amorphous HfO2 surface with an OH density of 6.7 nm⁻², reaction [C4H10O3P]H* + Ru(EtCp)2 → [C4H10O3P]Ru(EtCp)* + EtCpH (Ru(EtCp)2 = bis(ethylcyclopentadienyl)ruthenium) at a full inhibitor layer of butylphosphonic acid (bound by BuPO3H2 + OH* → PC4H10O3* + H2O; 3.3 per nm²), 1.19 nm² supercell, gas pressure 10 Pa; transition-state theory on HSE06-D3(BJ)//r2SCAN+rVV10 (remark: not checked against measurements; from a constrained structure, not a true saddle; one patch of a glass that a learned potential made; with estimated vibrations); log10 of the site-normalised net rate (s⁻¹) at 150 °C, parallel reactions not considered: -28.1; log10 of the site-normalised net rate (s⁻¹) at 250 °C, parallel reactions not considered: -23.1; log10 of the site-normalised net rate (s⁻¹) at 350 °C, parallel reactions not considered: -19.7